Calculated properties

FeNi5 (P4/mmm) by GGA-PBEsol => electronic DOS in a window of about ±0.2 eV centered on the Fermi energy 1.271 states/eV per atom, spin polarization near EF -70.72 %, Voigt–Reuss–Hill shear modulus 106.0 GPa, Young's modulus (Voigt–Reuss–Hill average) 274.4 GPa, elastic stiffness c11 401.4 GPa, elastic stiffness c12 83.17 GPa